First-principles data

adsorbate-free W(110) against model SiOCH (methylated a-SiO2, 2.8 Si-bound CH3 and 1.4 OH per square nanometre), initial uptake of pentakis(dimethylamido)tantalum after the inhibitor (dimethylamino)trimethylsilane (100 Pa; a full layer wherever it stays), precursor pressure at the surface 10 Pa by transition-state theory on r2SCAN+rVV10 (no better than guessing on published processes) (remark: this method missed its lab check on sticking probabilities; first steps on ideal surfaces, not a film's selectivity; one patch of a glass that a learned potential made; the slab may have a lower form; this approach missed its lab check on selectivity; uptake on W(110) is rough) -> log10 of the uptake rate on W(110) over that on SiOCH (150 °C) -27.2, log10 of the uptake rate on W(110) over that on SiOCH (250 °C) -22.8, log10 of the uptake rate on W(110) over that on SiOCH (350 °C) -20.0